compound & system & theory & remark & log10 of the first-order rate constant for desorption of the gaseous product in s⁻¹ at 250 °C \\
\hline
methylated amorphous SiO2 with 2.8 Si-CH3/nm² and 1.4 OH/nm² (model of SiOCH) & reaction O-H* + SiH3(nBu) → O-SiH2(nBu)* + H2 (SiH3(nBu) = butylsilane), surface cell area 1.45 nm², p = 10 Pa & transition-state theory on rev-vdW-DF2//r2SCAN+rVV10 & not checked against measurements; one patch of a glass that a learned potential made; the slab may have a lower form & 12.9 \\
β-Si3N4(0001) with a mixed termination of Si-H at 6.0 nm⁻² and NH at 6.0 nm⁻² & reaction Si-H* + BuSH → Si-SBu* + H2 (BuSH = butanethiol), surface cell area 1.50 nm², p = 10 Pa & transition-state theory on optB88-vdW//r2SCAN+rVV10 & not checked against measurements & 12.6 \\